{"formula": "LaMg10Ag2", "sg": "Fmmm", "xc": "DFT (r2SCAN)", "bulk modulus [GPa]": 47}
{"formula": "YMnGe", "sg": "Pnma", "xc": "DFT (r2SCAN)", "Y 4d partial density of states at the Fermi level per eV per Y atom": 0.60, "Mn 3d partial density of states at the Fermi level per eV per Mn atom": 0.60, "Ge 4s partial density of states at the Fermi level per eV per Ge atom": 0.011, "Ge 4p partial density of states at the Fermi level per eV per Ge atom": 0.085}
{"formula": "LiMgPS4", "sg": "I-4", "xc": "DFT (r2SCAN)", "conduction-band effective mass [mₑ]": 0.92}
{"formula": "ordered InAs0.75P0.25", "sg": "Pmm2", "xc": "GW (G₀W₀@r2SCAN)", "computed band gap [eV]": 0.57}
{"formula": "C4H6N8O4", "sg": "Fdd2", "xc": "r2SCAN+rVV10", "average net Bader charge per C atom [e]": 1.23, "average net Bader charge per H atom [e]": 0.40, "average net Bader charge per O atom [e]": -0.54, "average net Bader charge per N atom [e]": -0.65}
{"formula": "Mg3PtN", "sg": "Pm-3m", "xc": "DFT (r2SCAN)", "remark": "metallic, and in good metals electrons carry most of the heat", "Pugh ratio (K/G)": 1.70, "speed of longitudinal sound waves [km/s]": 5.42, "speed of sound (transverse waves) [km/s]": 3.12, "average elastic wave velocity vm [km/s]": 3.46, "characteristic Debye temperature Θ [K]": 423, "minimum lattice thermal conductivity [W m⁻¹ K⁻¹]": 1.1}
{"formula": "TiTaTe4", "sg": "C2/m", "xc": "r2SCAN+rVV10", "average QTAIM atomic volume of Ti [Å3]": 11.0, "average QTAIM atomic volume of Ta [Å3]": 15.8, "average QTAIM atomic volume of Te [Å3]": 34.5}
{"formula": "CsYMgS3", "sg": "Cmcm", "xc": "r2SCAN with spin–orbit coupling", "spin splitting of the valence band [meV]": 0.00, "α (VB spin splitting) [eV Å]": 0.00, "CB spin splitting [meV]": 0.00, "linear spin-splitting coefficient of the conduction band [eV Å]": 0.00}